HfO2 (Pca21), Al on Hf's site next to Ta on Hf's site, charge +1, spin 1/2, about C1 symmetry, nucleus: Hf with 7 O at 2.01 to 2.33 Å, 2.33 Å from the atom with the most spin by PBEsol on HSE06 geometries (remark: the electron may be partly the host's own; the isotropic part lacks core polarization) -> ¹⁷⁷Hf Fermi contact hyperfine interaction -6.49 MHz, ¹⁷⁷Hf anisotropic hyperfine parameter b (A∥ = a + 2b) -0.24 MHz
hexagonal La2O3, Hf atom occupying a La lattice site adjacent to an O interstitial, charge +2, spin 1/2, about C1 symmetry, nucleus: Hf with 6 O at 2.05 to 2.27 Å, part of the defect, 3.2 Å from the atom with the most spin by r2SCAN on HSE06 geometries (remark: the isotropic part lacks core polarization) -> ¹⁷⁷Hf Fermi contact hyperfine interaction -10.2 MHz, ¹⁷⁷Hf anisotropic hyperfine parameter b (A∥ = a + 2b) -0.29 MHz
ordered Hf0.5Zr0.5O2 (No. 7), La atom occupying a Zr lattice site adjacent to a W atom occupying a Hf lattice site, polar orthorhombic phase, Hf and Zr in alternate (001) planes, charge -1, spin 1, about C1 symmetry, nucleus: Hf with 7 O at 2.02 to 2.26 Å, 3.47 Å from the atom with the most spin by PBEsol on HSE06 geometries (remark: hardly checked against measurements for such a metal; the isotropic part lacks core polarization) -> ¹⁷⁷Hf Fermi contact hyperfine interaction 6.53 MHz, ¹⁷⁷Hf anisotropic hyperfine parameter b (A∥ = a + 2b) 0.28 MHz
zircon-type HfSiO4, B atom occupying a Si lattice site adjacent to Si on the Hf site, charge -2, spin 1/2, about Cs symmetry, nucleus: Hf with 8 O at 2.10 to 2.32 Å, 3.34 Å from the atom with the most spin, mean of 2 alike by DFT-HSE06 (remark: the isotropic part lacks core polarization) -> ¹⁷⁷Hf Fermi contact hyperfine interaction -2.16 MHz, ¹⁷⁷Hf anisotropic hyperfine parameter b (A∥ = a + 2b) -0.08 MHz